First-principles data

Q: What does transition-state theory on rev-vdW-DF2//r²SCAN+rVV10 give for the reaction O-H* + SnCl4 → O-SnCl3* + HCl on amorphous SiO2 surface with an OH density of 4.1 nm⁻² (1.45 nm² supercell, gas pressure 10 Pa) (remark: this method missed its lab check on sticking probabilities; a lower path may exist; one patch of a glass that a learned potential made; the slab has a lower form)?
A: The k_B T² d ln k/dT for the reaction from the adsorbed state at 250 °C is 0.61 eV, the decadic logarithm of the rate coefficient in s⁻¹ for reaction out of the adsorbed state at 250 °C is 6.0, the log10 of the backward rate constant (s⁻¹) at 250 °C is 11.2 and the log10 of the reaction probability at 250 °C is -5.5.